First-principles data

LDA predicts that the (110) surface of TaIrSi [Pnma] (6.5 Å film) (remark: doubtful: it includes the strain energy of another functional's geometry) has a surface energy of 3.3 J/m².